[r2SCAN-D4//ωB97X-D3(BJ)] gas-phase dissociative ionization e⁻ + ZnF(acac) → ZnF + acac⁺ (rearranged) + 2 e⁻, acac: acetylacetonato (remark: not checked against measurements): thermochemical threshold energy at 0 K = 12.42 eV
[RPBE//r2SCAN+rVV10] non-crystalline SiO2 carrying 4.1 Si-CH3 moieties per nm², etch step (*O)3Si(CH3) + HF(g) + NH3(g) → (*O)3SiF + CH4(g) + NH3(g) (HF replacing CH3, with NH3 as the proton's relay), Si site with initial Si-O bond lengths of 1.62, 1.64 and 1.67 Å and Si-C of 1.85 Å, cleavage of the 1.85 Å bond, 1.45 nm² surface cell (remark: not checked against measurements; one patch of a glass that a learned potential made; one site of one small amorphous model): co-adsorption energy of both molecules before reaction (negative if bound) = -0.55 eV